Simulation summary

Ti2Pt (I4/mmm) by LDA => ΔH_f -0.7 eV/atom